Crystal	Theory	Remark	hop frequency per pathway in the easiest direction at 25 °C [s⁻¹]	hop frequency per pathway in the easiest direction at 100 °C [s⁻¹]	hop frequency per pathway in the easiest direction at 250 °C [s⁻¹]	hop frequency per pathway in the easiest direction at 400 °C [s⁻¹]
single W adatom on 1 ML pseudomorphic Ir/Cu(111)	transition-state theory on r²SCAN+rVV10	not checked against measurements; the search for paths was incomplete; the adatom is metastable, as it's lower once it enters or rearranges the surface; a saddle lies slightly off the traced path; the adatom is partly embedded, or the surface buckles under it; the added element's arrangement is assumed; the prefactor is assumed, and may be tenfold off	73000	3.6e+06	3.3e+08	4.3e+09